Computed values

SrLaO4 (Cm) was studied in HSEsol, where its lowest optical phonon at the zone centre (negative if imaginary) equals -284.9 cm⁻¹.

Within WC, F1 K2 O2 Rh1 (P3̄m1, No. 164) is found to have a calculated smallest direct gap of 1.668 eV.

Within HSE06, As1 Ca1 Mn2 N1 (Cmcm, No. 63) (remark: doubtful: it relaxed to a cell whose proportions differ from the given one's by over 8%) is found to have a net moment of 0.00 μB/atom.

Within PBEsol, the scandium hafnium gallium carbide Sc₂HfGaC (P4/mmm, No. 123) is found to have an elastic constant C33 of 329.7 GPa, an elastic constant C44 of 86.00 GPa, a Drude plasma energy (mean over directions) of 3.220 eV, a Drude plasma energy (in the basal plane) of 3.046 eV, a Drude plasma energy (along c) of 3.544 eV and a resistivity times mean free path, ρλ (mean over directions) of 20.31 10⁻¹⁶ Ω m².

Within HSE06, the Ba-Ca-Zn-Pb compound BaCaZn₂Pb₂ (P3̄m1, No. 164) is found to have a volume of 28.9 Å³/atom.

GaAl2P3 (P3m1) (at 4 GPa) was studied in MS0, where its volume equals 19.7 Å³/atom.

Ge1 S2 Sr1 (Pm, No. 6) was studied in PET-OMat-S (machine-learned potential), where its shear modulus (Hill average) equals 26.04 GPa, its Young's modulus (Hill average) equals 64.75 GPa, its Poisson's ratio (Hill average) equals 0.243, its longitudinal speed of sound in a polycrystal equals 4.446 km/s, its transverse speed of sound in a polycrystal equals 2.589 km/s and its elastic Debye temperature equals 296.5 K.

B2 Br1 I5 (Pm, No. 6) (at 6 GPa) was studied in rVV10, where its volume equals 27.9 Å³/atom.